compound  space group  case  experiment  functional  result
orthorhombic YMgCo2  #51  -  -  r2SCAN meta-GGA  V/N 18.3 Å3/atom
hexagonal NaBC  #187  -  -  DD-RSH-CAM  calculated bandgap 1.08 eV
orthorhombic PbCl4  #59  -  -  DFT (PBE)  magnetic moment per atom 0.00 μB/atom
hexagonal Ba2CdAlSi2  #187  -  -  r2SCAN meta-GGA  heat of formation -0.42 eV per atom
TiBr3  R-3c  -  -  r2SCAN+rVV10  magnetic moment per atom 0.00 μB/atom
tetragonal CuGaBr4  #82  -  -  r2SCAN+rVV10  heat of formation -0.75 eV per atom
S5O4  I-4  -  -  rev-vdW-DF2  magnetic moment per atom 0.00 μB/atom
tetragonal BaSr2BN3  #123  -  -  r2SCAN+rVV10  heat of formation -1.07 eV per atom
orthorhombic MnF4  #43  -  -  r2SCAN+rVV10  current spin polarization along the optimal direction 0.0 %; largest altermagnetic splitting between spin-up and spin-down bands 0.00 eV; mean altermagnetic band splitting 0.000 eV; stabilization energy of the best altermagnetic state over the best non-altermagnetic state -4.2 meV per magnetic atom
Sb6O13  Imm2  -  -  r2SCANh  magnetic moment per atom 0.00 μB/atom
orthorhombic Al2VO4(PO4)  #17  -  -  r2SCAN+U  density 2.25 g cm⁻³; formation energy ΔEcp relative to the most competing phases 34 meV atom⁻¹
CsPbI3  Cmcm  temperature: 200  -  r2SCAN+rVV10  c-axis phonon thermal conductivity κph at T = 200 K (Boltzmann transport equation, r²SCAN meta-GGA) 0.84 W/(m K)
cubic YHgF3  #221  -  -  DFT (PBE)  magnetic moment per atom 0.00 μB/atom
orthorhombic CsMgSF  #63  -  -  HSE06 hybrid DFT  calculated bandgap 3.53 eV
tetragonal PtBe12  #139  -  -  DFT (PBE)  V/N 8.4 Å3/atom
rhombohedral Y2Co3Ni  #166  -  -  r2SCAN meta-GGA  magnetic moment per atom 0.52 μB/atom
Ta3Te2Cl5  P-1  -  -  r2SCAN+rVV10  V/N 23.9 Å3/atom
orthorhombic LiLaTe2  #62  -  -  DFT (PBE)  magnetic moment per atom 0.00 μB/atom
tetragonal BaWSiN4  #82  -  -  HSE06 hybrid DFT  calculated direct band gap 3.63 eV; density 5.36 g cm⁻³
tetragonal BaRh2Zn2B  #123  -  -  r2SCAN meta-GGA  V/N 17.8 Å3/atom
SrCrAs2  P21/m  -  -  DFT (PBE)  V/N 22.4 Å3/atom
hexagonal CaAgP  #189  -  -  r2SCAN+rVV10  magnetic moment per atom 0.00 μB/atom
tetragonal Li2BaS2  #139  -  -  r2SCAN meta-GGA  density 3.51 g cm⁻³; cohesive energy Ec 4.06 eV per atom
hexagonal Mn3V2WO9  #185  -  -  r2SCAN meta-GGA  heat of formation -2.27 eV per atom
EuSF  P4/nmm  -  -  r2SCAN meta-GGA  heat of formation -2.91 eV per atom
tetragonal RaSrI4  #123  -  -  r2SCAN+rVV10  V/N 46.0 Å3/atom
CoNbCl6  R3  -  -  r2SCAN+U+rVV10  density 3.20 g cm⁻³; formation energy ΔEcp relative to the most competing phases 46 meV atom⁻¹
monoclinic LiCuNbO4  #15  -  -  r2SCAN meta-GGA  magnetic moment per atom 0.00 μB/atom
Heusler Cu2MnSn  -  -  ordered moment 4.1 μB (Heusler, for Mn), saturation moment per atom 1.02 μB  r2SCAN meta-GGA  maximum local moment m_max 3.98 μB; magnetisation μ0M 0.81 T; absolute spin polarisation at the Fermi level 21 %; energy of the lowest non-ferromagnetic order relative to the ferromagnetic state 110 meV per magnetic atom
tetragonal AgInSnSe4  #82  -  AgInSnSe4 (tetragonal): band gap 0.94 eV  HSE06+D3  calculated bandgap 1.59 eV
cubic Y3PbB  #221  -  -  r2SCAN meta-GGA  V/N 25.6 Å3/atom
tetragonal Co2NiGa2  #139  double counting: fixed, kelvin: 600  -  PBEsol+DMFT at 600 K with a fixed double counting, paramagnetic  DMFT-calculated electronic gap of the paramagnet 0.0 eV; DMFT mass enhancement 1/Z 2.6; DMFT electronic specific heat coefficient per formula unit 50.7 mJ/(mol K²); largest dynamically screened local magnetic moment along a single axis in the paramagnetic phase (DMFT) 0.8 μB; highest DMFT-calculated instantaneous local moment along the quantization axis 1.56 μB